Task: estimate the LDA result for cubic strontium titanium oxide in Pm-3m, #221.
Answer: mean electronic relative permittivity 6.368
As measured, SrTiO3 (Pm-3m) has an electronic permittivity of 5.2 (perovskite).

Q: What does PBEsol give for monoclinic AuAl<sub>2</sub>Bi<sub>2</sub> in C2/c, #15 (+1% uniaxial strain parallel to [001])?
A: The volume is 23.5 Å³/atom.